First-principles data

Compound  Symmetry  Case  Theory  Mean atomic volume [Å³ per atom]
CrB-type YSi  Cmcm  -  MACE-MPA-0 (machine-learned potential)  22
BaTiP₂S₈  No. 147  ε_biax = +1.5% in the (0001) plane  DFT (r2SCAN)  23
ilmenite-type ZnTiO3  R-3  -  vdW-DF3-opt2  10
CsLiSeO4  F-43m  -  MACE-MPA-0+D3(BJ) (machine-learned potential)  20